r2SCAN gives V4GeC2Sb (P-6m2) a Curie temperature of 132 K, a mean field temperature of 219 K, a Curie Weiss temperature of 219 K and a magnon bandwidth of 372 meV.
r2SCAN predicts that AlB12C2 (Cm) has a shear modulus of 210 GPa, a Young's modulus of 483 GPa, a Poisson ratio of 0.15, a density of 2.61 g/cm³, a hydrostatic bulk modulus of 230 GPa and a universal anisotropy index of 0.17.